Task: estimate the HSE06-D3//r2SCAN+rVV10 result for Si(OEt)4 adsorbed on hydroxylated monoclinic HfO2(-111), with 2.3 terminal OH and 2.3 bridging OH per nm² (coverage 0.76 × 10¹⁴ cm⁻², molecular state) (remark: not checked against measurements).
Answer: adsorption energy (negative if bound) -2.73 eV

Task: estimate the transition-state theory on rev-vdW-DF2//r2SCAN+rVV10 result for the reaction Mo(PhEt)2 → C16H19Mo* + H* (by C-H scission; Mo(PhEt)2 = bis(ethylbenzene)molybdenum) at a full inhibitor layer of 3-hexyne (bound by hexyne → C6H9* + ½ H2; 3.3 per nm²) on bare (110) face of molybdenum (1.54 nm² slab cell, gas phase at 10 Pa) (remark: not checked against measurements; a structure isn't fully relaxed; with estimated vibrations).
Answer: log10 of the reaction probability per collision (250 °C) -18.2